MACE-MPA-0+D3(BJ) (machine-learned potential) run on ZnSnO2 (#99) finished: atomic volume = 16.5 Å3/atom